According to vdW-DF2, CpH adsorbed on bare Mo(110) (molecular adsorbate, areal density 0.89 nm⁻²) has a shortest bond from adsorbate C to surface Mo of 2.35 Å.